DFT results

GdLi (Pm-3m, #221) by DFT-PBEsol => theoretical bandgap energy 0.00 eV
Ni4GeSi3 (Pmm2, #25) by PET-OMat-S (machine-learned potential) => bulk elastic modulus 162 GPa